When C1 Ga1 Nb1 Sc1 (No. 187) is calculated with isotropic Eliashberg theory in r2SCAN, the superconducting temperature by isotropic Eliashberg theory in r2SCAN is 0.0 K.